DFT results

KOs2O5(OH) in C2, element: Os; r²SCAN+U (U by linear response); r2SCAN+U band gap (on-site term only, from r2SCAN linear response) 2.07 eV
RbVF3 in P63/mmc, No. 194, element: V; r²SCAN+U (U by linear response); r2SCAN+U band gap (on-site term only, from r2SCAN linear response) 5.23 eV
vanadium(III) oxyfluoride (VOF) in P41212, No. 92, element: V; r²SCAN+U (U by linear response); r2SCAN+U band gap (on-site term only, from r2SCAN linear response) 3.63 eV
Mg2NiMn3O8 in C2/m, No. 12, element: Mn; r²SCAN+U (U by linear response); r2SCAN+U band gap (on-site term only, from r2SCAN linear response) 0.29 eV
NiMnF4 in P2/c, No. 13, element: Ni; r²SCAN+U (U by linear response); r2SCAN+U band gap (on-site term only, from r2SCAN linear response) 4.43 eV
Co2SnSe3S in Cm, element: Co; r²SCAN+U (U by linear response); r2SCAN+U band gap (on-site term only, from r2SCAN linear response) 1.81 eV